Computed values

According to PET-MAD-S 1.6 (machine-learned potential), Hf2Zr2C3P [R-3m] has a volume of 14.1 Å3/atom.
At the PBEsol level, Sr2ZrRuO6 [I4/m, #87] (+4.5% equibiaxial strain in (001)) shows a total magnetic moment per atom of 0.20 μ_B/atom.
According to PBEsol, BaSrTi2O6 [Amm2] (-3% uniaxial strain along [001]) (remark: without LO-TO splitting) has a top zone-centre optical mode of 701 cm⁻¹.
According to LAK, Ba3HfZr2O9 [Cmmm] (+3% biaxial strain in the (001) plane) (remark: doubtful) has an orientationally averaged effective hole mass (harmonic average) of 1.302 mₑ.
According to PBE, TiSiO4 (titanium orthosilicate) [Cmmm, #65] has a CBM effective mass of 0.83 mₑ.
At the PBE level, Zn6SnSe7 [I4/mmm, #139] shows a density of 6.126 g/cm^3, an average distance from each atom to its closest neighbor of 2.635 Å, a unit cell dimension a of 3.879 Å, a length of lattice vector c of 38.33 Å and a ⟨d⟩ from the Zn site to its 6 NNs of 2.735 Å.
According to PBEsol, Mo4AlS8 [F-43m, #216] (+0.75% equibiaxial strain in (001)) has a density of 4.875 g/cm^3, an average distance from each atom to its closest neighbor of 2.312 Å, a shortest Al–X distance (X in the first shell) of 2.275 Å, a maximum first-shell bond length around aluminum of 2.275 Å and an ε_⊥ (normal to the (001) plane) of -0.704 %.
According to LDA, ordered Ge0.25Si0.75 [Fmm2, #42] (-1% equibiaxial strain in (100)) has a strain energy of 2.348 meV per atom and a mean in-plane stress (negative in compression) of -1.781 GPa.
According to PBEsol+D3, a 2D form of ordered InSe0.5S0.5 (+4% in-plane uniaxial strain perpendicular to the shortest lattice vector, other dimensions fixed) has an electron affinity of 4.58 eV.
At the HSE03 level, a 2D form of CdSe (cadmium(II) selenide) shows an electron affinity of 4.38 eV.
At the PBE level, PtCo3GeSi3 [Pm, #6] shows a ΔE_f of -0.49 eV per atom.
According to LDA, Mn2AuSi [P4/mmm, #123] has a near-Fermi-level density of states (DOS, window half-width ≈ 0.4 eV) of 0.812 states/eV per atom and a largest local spin magnetic moment μ_spin of 2.026 Bohr magnetons.